Formula & Case & Method & Remark & Result \\
\hline
a-In–Ga–Zn–O with cation ratio In:Ga:Zn = 1:3:6 & O atom (bonded to 1 Ga and 3 Zn at 1.91 to 1.98 Å), undefected host, quenched structure no. 3 & HSE06 on r²SCAN geometries & such values missed their lab check; a learned potential made the glass; the sign means little, as η is near 1 & NQCC C_Q for ¹⁷O 1.87 MHz \\
amorphous TiO2 with 4.1 OH per nm² & reaction O-H* + Ru(tmm)(CO)3 → O-Ru(CO)3(tmm·H)* (Ru(tmm)(CO)3 = tricarbonyl(trimethylenemethane)ruthenium) at a full inhibitor layer of acetylacetone (enol) (bound by Hacac + OH* → C5H7O2* + H2O; 2.0 per nm²), less one molecule per cell,, 1.46 nm² cell & r²SCAN+rVV10 & not checked against measurements; one patch of a glass that a learned potential made & TS energy relative to separated reactants 0.38 eV; Ea from the adsorbed state 1.16 eV; shift of the transition-state energy by the inhibitor, inhibited less uninhibited surface, each at its best site 0.09 eV; reaction energy from the separated reactants to the adsorbed products -0.52 eV \\
interstitial C at the Σ3 (112)[1-10] symmetric tilt grain boundary in L12 Al3Sc & areal solute density 0.61 atoms/nm² & RPBE & not checked against measurements & segregation energy from the same sort of site in bulk Al3Sc (negative if bound) at the most stable site -0.68 eV \\
gas-phase dissociative electron attachment e⁻ + Si(CH2SiMe3)(OMe)3 → Si(OMe)3 + CH2SiMe3⁻ & - & r²SCAN-D4//ωB97X-D3(BJ) & not checked against measurements & thermodynamic threshold energy at 0 K 3.18 eV \\